First-principles data

PdNi2Al3 [P4/mmm, no. 123], (110) surface plane, 8.2 Å film; MS0 (remark: doubtful: it includes the strain energy of another functional's geometry); surface energy: 1.69 J/m²
Ca4Rh2Zn3 [C2/m, no. 12], (100) surface plane, 14.5 Å film; PET-OMat-S (machine-learned potential); surface energy: 0.41 J/m²
CuInSn [P4/nmm], (100) surface, 6.7 Å film; N12; surface energy: 0.64 J/m²
CaNi2Ga2 [P4/nmm, no. 129], (100) surface plane, 6.2 Å film; HISS (remark: doubtful: it includes the strain energy of another functional's geometry); surface energy: 1.17 J/m²